Simulation summary

[r²SCAN+rVV10] α-cristobalite SiO2(101) with 4.9 NH2 per nm², gain peak (mostly the antisymmetric N-H stretch of weakly hydrogen-bonded NH2 bonded to Si) in the infrared difference spectrum (after less before, reacting groups only, field normal to the surface, 20 cm-1 line width) of the step N-H* + HfCl4 → N-HfCl3* + HCl, 1.6 nm² cell (remark: not checked against measurements; one of several forms of this termination; the product may have lower forms): IR intensity gain per cell, expressed as a single line of equal peak height = 2.4 km/mol
[RPBE on rescaled rev-vdW-DF2 geometries] substitutional Zr at the Si site 0.4 Å below the Sc-terminated ScSi(010) surface, axes c < a < b (remark: the same calculation in rev-vdW-DF2 missed its lab check on pure metals; not fully relaxed): ΔE_sub (Zr from Zr(s), Si to Si(s)) = 2.90 eV
[HSE06 on r²SCAN+rVV10 geometries] sodium and indium co-doped ZnO, hexagonal BN-like polymorph with planarity enforced, 8.33% and 8.33% of cation sites respectively, stress-free, one quasi-random Zn40Na4In4O48 cell (remark: this method missed its lab check): calculated E_gap (counting any defect levels) = 2.2 eV
[HISS] O vacancy with added NH near the interface of orthorhombic HfO2(100) on amorphous SiO2, 0.7 Å into the orthorhombic HfO2 from interface 1 (remark: one site in one model; the passivant doesn't stay bonded at the defect; includes a wider rearrangement of the stack; its depth differs with its charge; the same calculation in HSE06 missed its lab check): (+6/+4) charge transition level above the VBM of orthorhombic HfO2 = 2.21 eV